dissociative electron capture by gaseous SnFCl3 to give SnFCl2 + Cl⁻ was studied in B2GP-PLYP-D3(BJ)//ωB97X-D3(BJ) (remark: not checked against measurements), where its thermodynamic threshold (T = 0 K) equals -0.01 eV. Within B2GP-PLYP-D3(BJ)//ωB97X-D3(BJ), the gas-phase ion-pair formation e⁻ + GeMe2(NH2) → GeMe2⁺ + NH2⁻ + e⁻ (remark: not checked against measurements) is found to have a thermodynamic threshold (T = 0 K) of 9.71 eV. the gas-phase electron-impact dissociative ionization e + LaCl3(NH3) → LaCl3⁺ + NH3 + 2e was studied in B2GP-PLYP-D3(BJ)//ωB97X-D3(BJ) (remark: not checked against measurements), where its thermodynamic threshold (T = 0 K) equals 11.40 eV. Within B2GP-PLYP-D3(BJ)//ωB97X-D3(BJ), the gas-phase ion-pair formation e⁻ + SbH2(OEt) → SbH2⁻ + OEt⁺ (rearranged) + e⁻ (remark: not checked against measurements) is found to have a thermodynamic threshold (T = 0 K) of 7.80 eV. Within r²SCAN-D4//ωB97X-D3(BJ), the electron-induced heterolysis BCl(OH) → BCl⁺ + OH⁻ in the gas phase (remark: not checked against measurements) is found to have a thermodynamic threshold (T = 0 K) of 12.85 eV. dissociative electron capture by gaseous MnOBr2 to give MnOBr + Br⁻ was studied in ωB97M-V//ωB97X-D3(BJ) (remark: not checked against measurements; spin-contaminated), where its thermodynamic threshold (T = 0 K) equals -1.21 eV. the gas-phase ion-pair formation e⁻ + AlPhCl → AlCl⁻ + Ph⁺ + e⁻ was studied in CCSD(T)//ωB97X-D3(BJ) (remark: not checked against measurements), where its thermodynamic threshold (T = 0 K) equals 9.99 eV. the gas-phase ion-pair formation e⁻ + SiH2(OMe) → SiH2⁻ + OCH3⁺ (rearranged) + e⁻ was studied in CCSD(T)//ωB97X-D3(BJ) (remark: not checked against measurements), where its thermodynamic threshold (T = 0 K) equals 9.80 eV. the gas-phase EI fragmentation pathway LaBr2 + e⁻ → LaBr + Br⁺ + 2e⁻ was studied in r²SCAN-D4//ωB97X-D3(BJ) (remark: not checked against measurements; a ground state's spin is unsure), where its thermodynamic threshold (T = 0 K) equals 16.41 eV. the gas-phase dissociative electron attachment e⁻ + Zr(NH2)(NMe2)2 → Zr(NMe2)2 + NH2⁻ was studied in PBE0-D3(BJ)//ωB97X-D3(BJ) (remark: not checked against measurements; a ground state's spin is unsure), where its thermodynamic threshold (T = 0 K) equals 3.84 eV. the gas-phase dissociative ionization e⁻ + NO → N⁺ + O + 2 e⁻ was studied in CCSD(T)//ωB97X-D3(BJ) (remark: not checked against measurements), where its thermodynamic threshold (T = 0 K) equals 20.85 eV. the gas-phase dissociative ionization e⁻ + CH2NMe2 → NMe2⁺ + CH2 + 2 e⁻ (parent molecule: dimethylaminomethyl radical) was studied in CCSD(T)//ωB97X-D3(BJ) (remark: not checked against measurements; a ground state's spin is unsure; the ion is taken intact, though it has a lower isomer), where its thermodynamic threshold (T = 0 K) equals 13.02 eV. Within CCSD(T)//ωB97X-D3(BJ), the gas-phase dissociative electron attachment e⁻ + SiCl2(NCMe) → SiCl2⁻ + MeCN (NCMe: acetonitrile) (remark: not checked against measurements) is found to have a thermodynamic threshold (T = 0 K) of -0.77 eV. Within B2GP-PLYP-D3(BJ)//ωB97X-D3(BJ), the gas-phase dissociative ionization e⁻ + PFCl2 → PCl2⁺ + F + 2 e⁻ (remark: not checked against measurements) is found to have a thermodynamic threshold (T = 0 K) of 13.51 eV. the electron-attachment-induced fragmentation of vapor-phase XeF3 into XeF2⁻ and neutral F was studied in B2GP-PLYP-D3(BJ)//ωB97X-D3(BJ) (remark: not checked against measurements), where its thermodynamic threshold (T = 0 K) equals -2.66 eV. the electron-attachment-induced fragmentation of vapor-phase CHBrI2 into CHI2⁻ and neutral Br was studied in r²SCAN-D4//ωB97X-D3(BJ) (remark: not checked against measurements), where its thermodynamic threshold (T = 0 K) equals 0.54 eV. Within B2GP-PLYP-D3(BJ)//ωB97X-D3(BJ), the gas-phase dissociative electron attachment e⁻ + Cu(acac)(CNMe) → Cu(CNMe) + acac⁻ (CNMe: methyl isocyanide, acac: acetylacetonato) (remark: not checked against measurements) is found to have a thermodynamic threshold (T = 0 K) of 1.86 eV. Within CCSD(T)//ωB97X-D3(BJ), the gas-phase dissociative electron attachment e⁻ + Me2NNH2 → CH3N(CH2)NH2⁻ (as loosely held pieces) + H (parent molecule: 1,1-dimethylhydrazine) (remark: not checked against measurements) is found to have a thermodynamic threshold (T = 0 K) of 2.66 eV. Within PBE0-D3(BJ)//ωB97X-D3(BJ), the gas-phase dissociative ionization e⁻ + CF2BrCF2Br → CF2BrCF2 + Br⁺ + 2 e⁻ (parent molecule: 1,2-dibromotetrafluoroethane) is found to have a thermodynamic threshold (T = 0 K) of 14.50 eV. dissociative electron capture by gaseous PO2Cl to give PO2 + Cl⁻ was studied in B2GP-PLYP-D3(BJ)//ωB97X-D3(BJ) (remark: not checked against measurements), where its thermodynamic threshold (T = 0 K) equals -0.14 eV. the gas-phase electron-impact dissociative ionization e + ZrCl(NH2) → ZrCl⁺ + NH2 + 2e was studied in B2GP-PLYP-D3(BJ)//ωB97X-D3(BJ) (remark: not checked against measurements; a ground state's spin is unsure), where its thermodynamic threshold (T = 0 K) equals 11.00 eV. the gas-phase electron-impact dissociative ionization GaCl3(CO) + e⁻ → CO⁺ + GaCl3 + 2e⁻ was studied in r²SCAN-D4//ωB97X-D3(BJ) (remark: not checked against measurements), where its thermodynamic threshold (T = 0 K) equals 14.19 eV. the O⁻ + NbBr3⁺ ion-pair channel of gas-phase NbOBr3 under electron impact was studied in PBE0-D3(BJ)//ωB97X-D3(BJ) (remark: not checked against measurements), where its thermodynamic threshold (T = 0 K) equals 13.66 eV. the gas-phase ion-pair formation e⁻ + Mo(C2H4)(CO)3 → Mo(CO)3⁻ + C2H4⁺ + e⁻ was studied in B2GP-PLYP-D3(BJ)//ωB97X-D3(BJ) (remark: not checked against measurements), where its thermodynamic threshold (T = 0 K) equals 10.29 eV.